Calculated properties

compound & symmetry & system & functional & remark & result \\
\hline
YbFCl & P4/nmm & - & TASK & doubtful & hole effective mass (harmonic mean over directions) 2.232 m_e \\
NaRhSe2 & R-3m & - & PET-OMat-S (machine-learned potential) & - & E$_{form}$ -0.68 eV/atom \\
SnGe$_3$Se$_3$Te & Pm & ε$_{biax}$ = +2.4% in the (001) plane & r2SCAN & - & CBM effective mass 0.27 m_e \\
BaSrMgS$_2$I$_2$ & Cmmm & - & r2SCAN & - & E$_{form}$ -2.09 eV/atom \\
Rb2VBr5 & I4mm & -1.6% uniaxial strain along [001] & PBEsol & doubtful: the average over energy may be far from the value at the Fermi level itself, and can even change the other way & electronic density of states near the Fermi level (within about 0.2 eV) 0.815 states/eV per atom \\
Cd$_4$SSe$_2$Te & I$\bar{4}$2m & - & LDA & - & CBM effective mass 0.05 m_e \\
YTaO$_4$ & Cmc2$_1$ & under uniaxial strain of +3% in the [001] direction & HSE06+BSE & - & electron–hole binding energy of the lowest direct excitonic state 0.489 eV; E$_{opt}$ (first bright exciton) 4.783 eV; real part of the complex refractive index at 589 nm with excitonic effects 2.202 \\
MgYPd$_5$AsP & P4mm & - & MACE-MPA-0 (machine-learned potential) & - & E$_{form}$ -0.79 eV/atom \\